At the PBEsol + Landauer transport level, Ru at the coherent twin boundary of a Σ3 (111)[1-10] symmetric tilt bicrystal of fcc Cu (substituting for Cu, 1.51 solute atoms per nm²) (remark: the same calculation in r2SCAN missed its lab check on pure metals' clean boundaries; the solute hardly binds there; the solute's site lies off the boundary plane; may not be converged) shows an additional specific resistance due to the solute of 0.196 fΩ m², a resistance-area product of 0.223 fΩ m², an average electron reflection coefficient of 19.9 % and a G/A (Landauer) of 0.8924 ×10¹⁵ S/m².

At the PBEsol + Landauer transport level, C interstitial at the asymmetric Σ75 (3 -4 0)/(2 -11 10) grain boundary in bcc Mo (52.2°) (site ranked 133 of 140 from the most stable by a learned potential, 0.67 solute atoms per nm²) (remark: the same calculation in r2SCAN missed its lab check on pure metals' clean boundaries) shows an additional specific resistance due to the solute of 0.022 fΩ m², a resistance-area product of 0.928 fΩ m², a mean electron reflection probability for incidence from the (3 -4 0) grain of 53.4 %, a mean electron reflection probability for incidence from the (2 -11 10) grain of 52.7 % and a G/A (Landauer) of 0.5713 ×10¹⁵ S/m².

At the r2SCAN + Landauer transport level, C interstitial at the asymmetric 22° (10 -9 -1 7)/(5 -11 6 7) grain boundary in hcp Ru (site ranked 96 of 101 from the most stable by a learned potential, 0.84 solute atoms per nm²) (remark: this method missed its lab check on pure metals' clean boundaries) shows an additional specific resistance due to the solute of 0.054 fΩ m², a resistance-area product of 0.716 fΩ m², a mean electron reflection probability for incidence from the (10 -9 -1 7) grain of 52.7 %, a mean electron reflection probability for incidence from the (5 -11 6 7) grain of 53.8 % and a G/A (Landauer) of 0.7435 ×10¹⁵ S/m².

At the LAK + Landauer transport level, S at the Σ7 (321)[-111] symmetric tilt grain boundary in fcc Rh (substituting for Rh, 1.23 solute atoms per nm²) (remark: the same calculation in r2SCAN missed its lab check on pure metals' clean boundaries; may not be converged) shows an additional specific resistance due to the solute of 0.008 fΩ m², a resistance-area product of 0.503 fΩ m², an average electron reflection coefficient of 53.9 % and a G/A (Landauer) of 1.072 ×10¹⁵ S/m².